Simulation summary

GaAl4P5 (space group I-4), -0.8% biaxial strain in the (001) plane | r²SCAN | mean atomic volume: 20.3 Å³/atom
monoclinic AlAs2Ga2InSb2 (space group Cm, no. 8) | r²SCAN+SOC | formation energy per atom: -0.33 eV per atom
tetragonal Cu2PdZn4 (space group I4/mmm, no. 139), on the lattice of Ir2PdZn4 | WC+SOC | density of states within about 0.2 eV of the Fermi energy: 0.376 states/eV per atom
Ta2WCB2 (space group Amm2) | SCAN (remark: doubtful: it includes the strain energy of another functional's geometry) | formation energy per atom: 0.12 eV per atom
tetragonal AlGa2Ni3 (space group P4/mmm, no. 123) | SCAN | mean atomic volume: 11.7 Å³/atom
monoclinic RbSe4TeTl (space group Cm, no. 8), on the lattice of KTlTeSe4 | r²SCAN | lowest optical-branch frequency at the BZ center (negative for an imaginary mode): 32.57 cm⁻¹
cubic Hf3MoN (space group Pm-3m, no. 221) | r²SCAN | mean atomic volume: 17.0 Å³/atom
PBiO5 (space group C2/c) | r²SCAN | mean P-site bond distance (CN = 4): 1.540 angstrom